Crystal, Symmetry, System, Method, Remark, Principal ²⁷Al hyperfine coupling of smallest magnitude [MHz], Principal ²⁷Al hyperfine coupling of second-largest magnitude [MHz], Largest-magnitude principal value of the ²⁷Al hyperfine tensor [MHz]
wurtzite AlN, P63mc, "Ca on Al's site next to Hf on Al's site, charge -1, spin 1/2, about C1 symmetry, nucleus: Al with 4 N at 1.89 to 1.92 Å, 2.99 Å from the atom with the most spin", hybrid DFT (HSE06), the isotropic part lacks core polarization, 6.85, 6.88, 28.3
θ-Al2O3, "C2/m, monoclinic", "defect pair of a Ga-for-Al substitution and a Hf-for-Al substitution, charge 0, spin 1/2, on the Al site with 4 O at a mean 1.77 Å and the Al site with 6 O at a mean 1.93 Å, about C1 symmetry, nucleus: Al with 6 O at 1.83 to 2.00 Å, 3.06 Å from the atom with the most spin", hybrid DFT (HSE06), this charge is never the stable one; the isotropic part lacks core polarization, 47.7, 47.9, 52.3